r2SCAN meta-GGA predicts that vacancy-mediated migration of Ag in NbSi₂ (P6₂22, No. 180) (on the Si sublattice, in a pair with one Si vacancy) has a Q_Bader(Ag), lowest-energy state of -0.40 e, a local magnetic moment on Ag in the most stable configuration of 0 Bohr magnetons, a ΔV_rel (ground state) of 4.9 Å^3, a closest Ag-Si contact in the lowest-energy structure of 2.67 angstrom and a closest Ag-Nb contact in the lowest-energy structure of 2.69 angstrom. r2SCAN meta-GGA gives vacancy-mediated migration of Ag in Al₃Ni₂ (P-3m1, No. 164) (on the Ni sublattice, in a pair with one Ni vacancy) a Q_Bader(Ag), lowest-energy state of -2.14 e, a local magnetic moment on Ag in the most stable configuration of 0 Bohr magnetons, a ΔV_rel (ground state) of 7.0 Å^3, a closest Ag-Al contact in the lowest-energy structure of 2.57 angstrom and a closest Ag-Ni contact in the lowest-energy structure of 2.78 angstrom. r2SCAN meta-GGA predicts that amorphous LaAlO₃ with one added Ag atom (charge state -1, averaged over the lowest-energy site in each cell) (remark: a learned potential made the glass) has a q_Bader(Ag) of -0.57 e and a net magnetic moment (spin) of 0.0 Bohr magnetons. r2SCAN meta-GGA gives Ag on N's site in Ta5N6 (P63/mcm) an Ag Bader charge of -0.04 e, a local magnetic moment on Ag of 0 Bohr magnetons, a defect relaxation volume of 7.6 Å^3, a minimum Ag-N distance of 2.30 angstrom and a minimum Ag-Ta distance of 2.64 angstrom. r2SCAN meta-GGA gives an interstitial Ag in porous organosilicate glass (SiCOH) (methyl:Si ratio 2:3) (q = 0, mean over supercells) (remark: the glass is a bond-switching model) a Bader charge of Ag at the migration saddle point of 0.05 e, a net spin moment at the migration saddle point of 1 Bohr magnetons, a distance between Ag and the closest neighboring atom in the activated state of migration of 2.74 angstrom and a distortion energy of the amorphous matrix at the saddle point for migration of 0.01 eV. r2SCAN meta-GGA predicts that an extra Ag atom in amorphous SiO2 with one OH group to six Si (charge +1, mean over cells) (remark: the glass is a bond-switching model) has a Bader charge of Ag at the migration saddle point of 0.76 e, a net spin moment at the migration saddle point of 0.0 Bohr magnetons, a distance between Ag and the closest neighboring atom in the activated state of migration of 2.24 angstrom and a distortion energy of the amorphous matrix at the saddle point for migration of 0.54 eV. r2SCAN meta-GGA gives Ag on Al's site in PtAl2 (Fm-3m) an Ag Bader charge of -0.12 e, a local magnetic moment on Ag of 0 Bohr magnetons, a defect relaxation volume of 3.8 Å^3, a minimum Ag-Pt distance of 2.68 angstrom and a minimum Ag-Al distance of 2.94 angstrom. r2SCAN meta-GGA predicts that an extra Ag atom in organosilicate low-k glass (SiCOH) with one methyl group bonded to each Si (q = 0, mean over supercells) (remark: the glass is a bond-switching model) has a QTAIM charge of Ag at the start of migration of 0.09 e, a net magnetic moment (spin) before the hop of 1 Bohr magnetons, a d_min(Ag–X), X = any atom, migration initial state of 2.59 angstrom and an elastic strain energy of the glass network at the start of migration of 0.02 eV.